compound & symmetry & system & method & remark & result & lab value \\
\hline
Fe2RuPb & Fm-3m & - & PBEsol & - & magnetic moment 1.48 μB per atom & - \\
GeSi5 & P3m1 & neutral Si vacancy (site 7 of 10), 36-atom cell & PBE & doubtful & net spin moment of the cell 0.222 μB; largest spin moment on one atom 0.036 μB & - \\
InN & F-43m & (110) surface, 8.9 Å film & PBE+rVV10L & - & ionization energy 5.18 eV & - \\
Bi2K2S6Sn & P-31m & - & LDA & doubtful & hole mass (harmonic mean over directions) 0.686 m_e & - \\
CrMoO12Re2 & - & sheet & PET-OMat-S (machine-learned potential) & - & energy of mixing from ReMoO6 and ReCrO6 as such sheets -37.08 meV/atom & - \\
Ga2LiPd & Fm-3m & Pd-site Cu, 1/8 substitution & PBE & doubtful: it includes the strain energy of another functional's geometry & substitution energy 1.21 eV & - \\
(010)-oriented AlGaInN3 surface & Cm & 14.7 Å thin film & HSE06@PBE & - & ionization energy 6.06 eV & - \\
HfZrSe4 & P21/m & sheet, 2 layers & PBE & - & theoretical smallest direct gap 0.369 eV & - \\
BiLiO3 & R-3 & - & PBE+D3(BJ) & - & hole mass (harmonic mean over directions) 3.419 m_e & - \\
(001)-oriented rock-salt SSc surface & Fm-3m & 7.7 Å thin film & PBEsol & - & work function 2.93 eV & - \\
As2S3 & - & sheet & vdW-DF-cx & - & ionization energy 5.54 eV & - \\
ordered Ga1.5Al0.5S3 & R3 & - & PET-OMat-S+D3(BJ) (machine-learned potential) & - & formation energy -0.77 eV per atom & - \\
Zn5S3Te2 & C2 & (100) surface, 8.9 Å film & PBEsol & - & surface energy 0.74 J/m² & - \\
ordered Ge0.7Si0.3 & Cm & neutral vacancy on the Ge sublattice (site 3 of 4), 30-atom simulation cell & PBEsol & - & theoretical gap between filled and empty levels 0.000 eV & - \\
F4GaK & I-4m2 & Ga-site Zn, 1/5 substitution & HSE06@PBE & - & theoretical widest gap near the Fermi level 5.480 eV; theoretical gap between filled and empty levels 2.119 eV; net spin moment of the cell 1 μB; largest spin moment on one atom 0.242 μB & - \\
MoS6W2 & - & neutral S on the Mo site in a sheet, 36-atom simulation cell & PBE+rVV10L & - & electron affinity 4.81 eV & - \\
Ge3O8Pb & Immm & neutral vacancy on the Ge sublattice (site 2 of 2), 24-atom simulation cell & PBEsol & - & net spin moment of the cell 4 μB & - \\
Bi2InSbTe6 & Cm & neutral Te on the Bi site (site 1 of 2), vs. pure elements, 30 atoms/cell & PBE+D3(BJ) & - & formation energy 0.95 eV & - \\
(100)-oriented ordered Sn0.25Si0.25Ge0.5 surface & C2/m & H-terminated 20.5 Å slab & SCAN & - & ionization energy 4.43 eV & - \\
O3Rb2Sn2 & R-3m & - & PBE & doubtful & mean electronic relative permittivity 4.741; long-wavelength refractive index (mean over directions) 2.177 & - \\
(010)-oriented ordered NbAs0.5P0.5 surface & Imm2 & 6.9 Å thin film & LDA & doubtful: it includes the strain energy of another functional's geometry & surface energy 2.86 J/m² & - \\
MgSnN2 & P-6m2 & (11-20) surface, 3.7 Å film & PBE & - & electron affinity 4.45 eV & - \\
In2PSb & P-4m2 & - & LDA & - & theoretical band gap 0.00 eV & - \\
ordered Sn0.5Ge0.5Se2 & P-3m1 & neutral vacancy on the Ge sublattice, vs. pure elements, 36 atoms/cell & PBE+D3(BJ) & - & formation energy 1.85 eV & - \\
ordered Mg0.5Cd0.5Te & R3m & neutral Cd on the Te site (next to 1 Cd and 3 Mg), -2% equibiaxial strain in (0001) ∥ cubic {111}, supercell size: 28 atoms, pure elemental reservoirs & PET-OMat-S (machine-learned potential) & - & formation energy 3.38 eV & - \\
NaBiS2 & R-3m & (11-20) surface, 12.2 Å film & r²SCAN & - & surface energy 0.46 J/m² & - \\
brucite-type FeH2O2 & - & sheet, 5 layers thick & rev-vdW-DF2 & - & work function 2.07 eV & - \\
ordered InTe0.25Se0.5S0.25 & Pm & - & PET-OMat-S+D3(BJ) (machine-learned potential) & - & bulk modulus 26 GPa & - \\
AlInMg5 & C2/m & - & PET-MAD-S 1.6 (machine-learned potential) & - & shear modulus (Hill average) 24.46 GPa; Young's modulus (Hill average) 62.03 GPa; highest zone-centre vibration of the computed cell 308.3 cm⁻¹; Poisson's ratio (Hill average) 0.268; longitudinal speed of sound in a polycrystal 5.212 km/s; transverse speed of sound in a polycrystal 2.934 km/s & - \\
(0001)-oriented 4H-Ge surface & P63/mmc & H-terminated 13.4 Å slab & MS2 & - & electron affinity 4.18 eV & - \\
CsCl-type IrGa & Pm-3m & (110) surface, 8.7 Å film & r²SCAN & - & work function 5.16 eV & - \\
(100)-oriented B2CNi2Y surface & I4/mmm & 5.3 Å thin film & PBE+rVV10L & - & theoretical band gap 0.00 eV & bulk B2CNi2Y (I4/mmm): band gap = 0 eV (a metal, no gap) \\